Simulation summary

- FrLiZnSe$_{2}$ (space group I$\bar{4}$m2, No. 119): HSE06 reciprocal of the direction-averaged inverse hole effective mass 0.517 m₀
- TlCrO$_{2}$Cl$_{2}$ (space group Pmm2, No. 25): r2SCAN+rVV10 (remark: doubtful) reciprocal of the direction-averaged inverse hole effective mass 1.181 m₀
- NiPtO3 (space group R-3): AM05 (remark: not the ground state; doubtful: the gap is so narrow that the bands may be inverted) reciprocal of the direction-averaged inverse hole effective mass 1.385 m₀
- α-SnSe (space group Pnma), sheet, 3 layers: MS2 reciprocal of the direction-averaged inverse hole effective mass 0.210 m₀